formula & method & trap depth of the first electron [eV] & defect relaxation energy for the first captured electron [eV] \\
\hline
fourfold vacancy beside Sr in HfO2 at Δμ(O) = −1 eV & HSE06 & 1.85 & 1.20 \\